1. cristobalite-type BAsO4, at p = 10 GPa: DFT (PBEsol) (remark: doubtful) hole effective mass (harmonic mean over directions) 2.600 mₑ